- WSSe [No. 51], neutral Se_i, 24-atom cell, chemical potentials of the pure elements: r2SCAN+rVV10 (remark: doubtful: it includes the strain energy of another functional's geometry) formation enthalpy 3.07 eV